Computed values

hexagonal lithium zinc antimonide (P63mc) by r2SCAN+rVV10 => net magnetic moment μ 0.00 Bohr magnetons per atom